Calculated properties

crystal & case & theory & remark & result \\
\hline
the gas-phase ligand exchange Cu(Me-amd) + SiH3N(CH3)2 → Cu(N(CH3)2) + SiH3N(C(CH3)(NCH3))(CH3) & Me-amd: N,N'-dimethylacetamidinate & ωB97X-D3(BJ) & - & d(Cu–N) of the new bond in the first product 1.83 Å; Mayer bond order of the first product's new copper–nitrogen bond 0.94; net atomic charge of Cu in the first product by Hirshfeld partitioning 0.36 e; Si-N bond length in the second product (bond formed by the reaction) 1.76 Å; Si–N Mayer bond order in the second product (new bond) 1.14; Hirshfeld charge on Si in the second product 0.32 e \\
uncovered W(100) substrate & one impact of a neutral 8 eV He atom, incident along the normal, on a line that passes 0.42 Å from W at the top and 1.76 Å from W 1.5 Å below the top, slab at 0 K, depths below the host's highest atom, negative above it & r2SCAN molecular dynamics & one trajectory, not a mean & kinetic energy of the projectile at t = 0.7 fs 7.98 eV; kinetic energy of the projectile at t = 4 fs 7.91 eV; kinetic energy of the projectile at t = 7.3 fs 7.76 eV; kinetic energy of the projectile at t = 10.7 fs 6.52 eV; kinetic energy of the projectile at t = 13.7 fs 0.66 eV; kinetic energy of the projectile at t = 16.4 fs 4.76 eV \\